Simulation summary

When Ta2NbMo (Fm-3m) is calculated with r²SCAN, the Ta 5d partial density of states at the Fermi level per eV per Ta atom is 0.78, the Nb 4d partial density of states at the Fermi level per eV per Nb atom is 1.23 and the Mo 4d partial density of states at the Fermi level per eV per Mo atom is 0.85.